Calculated properties

[WC] PbAgPt [#74]: electronic density of states near the Fermi level (within about 0.4 eV) = 0.572 states/eV per atom
[PBE] CuAl [#166], Ir-for-Al substitution, 1-in-16 replacement: electronic density of states near the Fermi level (within about 0.4 eV) = 0.333 states/eV per atom
[SevenNet-0 (machine-learned potential)] ordered GaP₀.₅As₀.₅(112̄0) [#156], slab thickness = 7.8 Å: specific surface energy = 0.57 J/m²
[PBE+D3] In3Ga2P5 [I-4m2], (100) surface, 6.1 Å film (remark: doubtful: it includes the strain energy of another functional's geometry): specific surface energy = 0.85 J/m²